First-principles data

Formula	System	Method	Remark	Result
CH₃/Rh(100)	1.16 nm² of surface per periodic cell	rev-vdW-DF2	the surface itself rearranges; at best metastable in rev-vdW-DF2; a forced packing, past saturation	average adsorption energy per adsorbate at a coverage of 13.8 nm⁻² (negative if bound) -1.09 eV
an adlayer of cod on Al/Cu-terminated η2-CuAl(001) (axes b < c < a)	1.23 nm² cell, cod: 1,5-cyclooctadiene	RPBE//rev-vdW-DF2	not checked against measurements	average adsorption energy per adsorbate at a coverage of 0.8 nm⁻² (negative if bound) -0.27 eV; average adsorption energy per adsorbate at a coverage of 1.6 nm⁻² (negative if bound) -0.14 eV; average adsorption energy per adsorbate at a coverage of 2.4 nm⁻² (negative if bound) -0.02 eV
adlayer of iPr-dad on Al-terminated NiAl(100)	1.49 nm² cell, iPr-dad: 1,4-diisopropyl-1,4-diazabutadiene	optB88-vdW//rev-vdW-DF2	not checked against measurements	average adsorption energy per adsorbate at a coverage of 0.7 nm⁻² (negative if bound) -4.19 eV; average adsorption energy per adsorbate at a coverage of 1.3 nm⁻² (negative if bound) -4.18 eV; average adsorption energy per adsorbate at a coverage of 2.0 nm⁻² (negative if bound) -3.80 eV
AlF/Ir(100)	1.19 nm² of surface per periodic cell	rev-vdW-DF2	not checked against measurements; lies above a mixture of thinner and denser layers in rev-vdW-DF2	average adsorption energy per adsorbate at a coverage of 5.0 nm⁻² (negative if bound) -4.17 eV